Calculated properties

OH⁻-induced Si–C bond scission in Si(OH)3–CH3 (low-k OSG cluster model) in aqueous solution (A-type (associative) path, +1 explicit H2O, 1 M etchant) was studied in ωB97M-V/SMD//B3LYP-D4 (remark: this method missed its lab check; the change with temperature is unreliable; B3LYP-D4 and ωB97M-V disagree, so the saddle may be misplaced; with so few waters the barrier may be far off), where its free energy of activation ΔG_act (80 °C, max. rise from reactants or any prior minimum) equals 109.3 kJ/mol and its lg(k/s⁻¹) per bond from Eyring theory at 80 °C and c(etchant) = 1 mol/L equals -3.3.